{"compound": "ilmenite-type ZnTiO3", "space_group": "R-3", "method": "rigid-ion Morse (force field)", "shear modulus (Hill average) [GPa]": 72.74, "Young's modulus (Hill average) [GPa]": 190.4, "elastic constant C11 [GPa]": 330.1, "elastic constant C12 [GPa]": 130.7, "elastic constant C13 [GPa]": 78.29, "elastic constant C33 [GPa]": 277.1}
{"compound": "tetragonal Ba4LaO5", "space_group": "I4", "method": "SevenNet-l3i5 (machine-learned potential)", "shear modulus (Hill average) [GPa]": 25.14, "Young's modulus (Hill average) [GPa]": 65.67, "elastic constant C11 [GPa]": 85.42, "elastic constant C12 [GPa]": 41.19, "elastic constant C13 [GPa]": 44.36, "elastic constant C33 [GPa]": 77.14}
{"compound": "Ta3Mo3C4", "space_group": "P4mm", "method": "PET-OMat-S (machine-learned potential)", "shear modulus (Hill average) [GPa]": 111.1, "Young's modulus (Hill average) [GPa]": 293.2, "elastic constant C11 [GPa]": 427.7, "elastic constant C12 [GPa]": 208.0, "elastic constant C13 [GPa]": 189.6, "elastic constant C33 [GPa]": 416.6}
{"compound": "monoclinic AuTlBr4", "space_group": "C2/m", "method": "rVV10", "shear modulus (Hill average) [GPa]": 5.18, "Young's modulus (Hill average) [GPa]": 14.16, "Poisson's ratio (Hill average)": 0.366}
{"compound": "tetragonal TiNi4", "space_group": "I4/m", "method": "MEAM (force field)", "shear modulus (Hill average) [GPa]": 84.96, "Young's modulus (Hill average) [GPa]": 216.3, "elastic constant C11 [GPa]": 290.8, "elastic constant C12 [GPa]": 78.26, "elastic constant C13 [GPa]": 113.7, "elastic constant C33 [GPa]": 236.1}
{"compound": "orthorhombic HgZn2S2Te", "space_group": "Imm2", "method": "GGA-PBEsol", "shear modulus (Hill average) [GPa]": 23.57, "Young's modulus (Hill average) [GPa]": 62.67, "Poisson's ratio (Hill average)": 0.329, "longitudinal speed of sound in a polycrystal [km/s]": 3.886, "transverse speed of sound in a polycrystal [km/s]": 1.961, "elastic Debye temperature [K]": 228.2}
{"compound": "trigonal TiPt3Si6", "space_group": "P3m1", "method": "MACE-MPA-0 (machine-learned potential)", "shear modulus (Hill average) [GPa]": 38.64, "Young's modulus (Hill average) [GPa]": 106.0, "elastic constant C11 [GPa]": 160.9, "elastic constant C12 [GPa]": 117.0, "elastic constant C13 [GPa]": 101.9, "elastic constant C33 [GPa]": 303.5}
{"compound": "Ru3Rh4Co7", "space_group": "P3m1", "method": "MACE-MPA-0 (machine-learned potential)", "shear modulus (Hill average) [GPa]": 121.2, "Young's modulus (Hill average) [GPa]": 311.5, "elastic constant C11 [GPa]": 442.4, "elastic constant C12 [GPa]": 169.1, "elastic constant C13 [GPa]": 134.3, "elastic constant C33 [GPa]": 414.6}